Calculated properties

ωB97X-D3(BJ) gives gaseous TiI (name: titanium monoiodide) a Ti-I internuclear distance of 2.602 Å.

PBE0-D3(BJ) predicts that gaseous TiI(NMe2)3 has a coordination bond length Ti-I, central atom to ligand of 2.660 Å, a coordination bond length Ti-N, central atom to ligand of 1.868 Å, a central Ti atomic charge from intrinsic atomic orbitals of 1.19 e and a QTAIM atomic charge q(Ti) at the central atom of 2.02 e.

ωB97X-D3(BJ) predicts that the transition state of the gas-phase protolysis TiI4 + N2H4 → Ti(NH2NH)I3 + HI (singlet path, step 1 of 2) has a r_Ti–I (bond cleaved in the reaction) of 4.29 Å, a Mayer bond index of the Ti-I bond that the reaction cleaves of 0.05, a r_H–N (bond cleaved in the reaction) of 1.07 Å, a Mayer bond index of the H-N bond that the reaction cleaves of 0.78, a Ti–N distance (bond formed in the reaction) of 2.05 Å and a Mayer bond order of the new Ti–N bond made by the reaction of 1.26.

ωB97X-D3(BJ) gives an intermediate species in the vapor-phase ligand exchange of TiI4 with TiCl4 producing TiClI3 and TiCl3I (singlet spin state, old bonds retained alongside the new) a r_Ti–I (bond cleaved in the reaction) of 2.73 Å, a Mayer bond index of the Ti-I bond that the reaction cleaves of 0.72, a r_Ti–Cl (bond cleaved in the reaction) of 2.45 Å, a Mayer bond index of the Ti-Cl bond that the reaction cleaves of 0.60, a Ti–Cl distance (bond formed in the reaction) of 2.41 Å and a Mayer bond order of the new Ti–Cl bond made by the reaction of 0.65.

ωB97X-D3(BJ) predicts that TiI4 + SiH4 → Ti(SiH3)I3 + HI (silylation, gas phase) has a first reactant's reacting Ti–I bond length of 2.49 Å, a Mayer's bond order for the reacting titanium-iodine bond in the first-listed reactant of 1.33, a Hirshfeld charge of Ti in the first reactant of 0.17 e, a d(H–Si) of the reacting bond in the second reactant of 1.48 Å and a MBO(H–Si) for the reacting bond in the second reactant of 0.96.